Simulation summary

Within rev-vdW-DF2, an anti-aligned HfSe₂ bilayer in the AbC AcB registry (site order bottom to top, uppercase = anion, E_ext = D/ε0 along +z (up), fixed ions, ΔV = V_vac(top) − V_vac(bottom), bare E_ext drop excluded) (remark: not checked against measurements) is found to have a Δφ (D/ε_0 = -2 V/nm) of -2032.7 mV, a Δφ (D/ε_0 = -1 V/nm) of -976.0 mV, a Δφ (D/ε_0 = -0.4 V/nm) of -342.2 mV, a Δφ (D/ε_0 = 0 V/nm) of 80.4 mV, a Δφ (D/ε_0 = 0.4 V/nm) of 503.1 mV and a Δφ (D/ε_0 = 1 V/nm) of 1137.2 mV.